Computed values

Calculations on Cl substituting for Se (next to 3 Ta) in a sheet of TaMoSe4 (1 in 24) with DFT-PBEsol yield an electron work function of 5.18 eV.
Calculations on a slab model of the (001) surface of HfZrCuSi₄ (~7 Å thick, indexed on the ordered crystal's axes) with hybrid DFT (HSE06) yield an electron work function of 4.30 eV.
Calculations on a (100)-oriented surface of SrZn₃ in C2/m, No. 12 (15.2 Å thick layer) with BEEF-vdW yield an electron work function of 3.17 eV.
With hybrid DFT (HSE06), we obtain for a (10-10)-oriented surface of Sr₂Zn₆Ga₃ in P-62m, No. 189 (6.7 Å thick layer) an electron work function of 3.41 eV.
Calculations on a (11-20)-oriented surface of Cu₂Al₃ in P-3m1, No. 164 (8.2 Å thick layer) with DFT (r2SCAN) yield an electron work function of 4.54 eV.
With hybrid DFT (HSE06), we obtain for a slab model of the (10-10) surface of LuAgSn (roughly 8 angstroms thick) an electron work function of 4.56 eV.
Calculations on a (100)-oriented surface of YAu in Cmcm, No. 63 (7.4 Å thick layer) with TM yield an electron work function of 3.35 eV.
With DFT-PBEsol, we obtain for a (10-10)-oriented surface of V₂ZnN in P6₃/mmc, No. 194 (9.9 Å thick layer) an electron work function of 4.13 eV.